Computed values

- a free-standing (100) film of 6 cation layers cut from polar orthorhombic (Pca21) Hf0.5Zr0.5O2, polar axis c, Hf and Zr in alternate planes, 1×2 cell, bare, doped with 1 La for Hf and 1 F for O per 51 Å² cell, dopants in the outermost cation layer at the face with the lower vacuum level before doping: r2SCAN+rVV10 (remark: not checked against measurements; the doped film is only metastable) solution energy (taking up hexagonal La2O3 and HF and giving off monoclinic HfO2 and H2O) -2.561 eV per La, change on doping in the vacuum-level step (face with the higher vacuum level before doping minus face with the lower vacuum level before doping) 0.88 eV
- reactant complex of the gas-phase ligand exchange Ti(CH3)CpCl2 + Al(CH3)3 → Ti(CH3)2CpCl + Al(CH3)2Cl, singlet: PW6B95-D3(BJ)//ωB97X-D3(BJ) (remark: not checked against measurements) enthalpy at 298 K relative to the separated reactants -44.3 kJ/mol
- substitutional N on an O site near the amorphous HfO₂/amorphous In₃GaZn₂O₈ interface, 6.4 Å into the amorphous In3GaZn2O8 from interface 1, at a site bonded to 1 Ga + 2 In + 1 Zn: r²SCAN (remark: one site in one model; includes a wider rearrangement of the stack; not converged with the cell's size; its depth differs with its charge; the same calculation in HSE06 missed its lab check) effective correlation energy U (charge +4) 0.21 eV, effective correlation energy U (charge +3) -0.14 eV
- cubic TiN in Fm-3m, no. 225, gallium diffusion via vacancies, on N's site, paired with a vacancy of N: RPBE on r2SCAN geometries (remark: not checked against measurements; activation energies built on it missed their lab check) migration barrier (in all three dimensions) 2.61 eV, top of the highest hop in which the guest moves (above the lowest guest-vacancy pair) 2.17 eV